Simulation summary

According to optB88-vdW, the neutral point defect Zn<sub>Mg</sub> (site 2 of 2) in Mg<sub>6</sub>ZnAl [P3m1] (72-atom supercell) has an electronic density of states near the Fermi level (within about 0.4 eV) of 0.370 states/eV per atom.

According to DFT-HSE06, the neutral point defect Mg<sub>Ca</sub> in Ca<sub>4</sub>Mg [I4/m] (25-atom supercell) has an electronic density of states near the Fermi level (within about 0.4 eV) of 0.831 states/eV per atom.

According to DFT-HSE06, the neutral point defect O<sub>i</sub> in HfNbTi<sub>2</sub>O<sub>8</sub> [C222] (36-atom supercell) has an electronic density of states near the Fermi level (within about 0.4 eV) of 0.071 states/eV per atom, a DOS spin polarization near E<sub>F</sub> of 74.72 %, a M<sub>tot</sub> per cell of 1 μB and a maximum local spin moment of 0.303 μB.

According to DFT-r2SCAN, the neutral point defect V<sub>Al</sub> in YGa<sub>6</sub>Al [P4/mmm] (64-atom supercell) has an electronic density of states near the Fermi level (within about 0.4 eV) of 0.379 states/eV per atom.

At the DFT-PBEsol level, the neutral point defect V<sub>Al</sub> (14-fold site) in MnCu<sub>3</sub>Al<sub>4</sub> [P4/mmm] (32-atom supercell) shows an electronic density of states near the Fermi level (within about 0.4 eV) of 0.401 states/eV per atom, a DOS spin polarization near E<sub>F</sub> of -17.16 %, a M<sub>tot</sub> per cell of 7.793 μB and a maximum local spin moment of 2.000 μB.

At the optB86b-vdW level, the point defect Sb<sub>Pb</sub> (6-fold site) in Rh<sub>3</sub>Pb<sub>2</sub>S<sub>2</sub> [R-3m] (1 of 8 replaced) (remark: doubtful: the average over energy may be far from the value at the Fermi level itself, and can even change the other way) shows an electronic density of states near the Fermi level (within about 0.4 eV) of 0.538 states/eV per atom.

At the DFT-HSE06 level, the point defect Si<sub>Al</sub> (next to 6 Al, 2 Cu, 2 Ti and 2 W) in Ti<sub>2</sub>WCuAl<sub>8</sub> [Amm2] (1 of 24 replaced) shows an electronic density of states near the Fermi level (within about 0.4 eV) of 0.343 states/eV per atom.

At the r²SCAN+SOC level, the point defect Sc<sub>Sr</sub> (site 1 of 2) in BaSr<sub>2</sub>Cu [R3m] (1 of 14 replaced) shows an electronic density of states near the Fermi level (within about 0.4 eV) of 1.060 states/eV per atom.

At the vdW-DF2 level, B2 osmium monosilicide shows an electronic density of states near the Fermi level (within about 0.4 eV) of 0.160 states/eV per atom.

According to optB88-vdW, Ti<sub>2</sub>PdGe<sub>2</sub> [P4/mbm] has an electronic density of states near the Fermi level (within about 0.4 eV) of 0.716 states/eV per atom.

According to DFT-PBEsol, the neutral point defect V<sub>Fe</sub> (site 3 of 4) in Fe<sub>11</sub>Co<sub>5</sub> [P4/mmm] (32-atom supercell) has an electronic density of states near the Fermi level (within about 0.4 eV) of 0.693 states/eV per atom, a DOS spin polarization near E<sub>F</sub> of -13.93 %, a M<sub>tot</sub> per cell of 70.81 μB and a maximum local spin moment of 2.747 μB.

According to DFT-r2SCAN, Mg<sub>4</sub>Pd<sub>5</sub>Bi<sub>4</sub> [R3m] has an electronic density of states near the Fermi level (within about 0.4 eV) of 0.341 states/eV per atom.